DFT results

Task: estimate the TM result for an In-on-Zn substitution (In_Zn) in Hf3Pd2CuZn3 (P-62m) (16.7% In-doped).
Answer: near-Fermi-level density of states (DOS, window half-width ≈ 0.4 eV) 0.569 states/eV per atom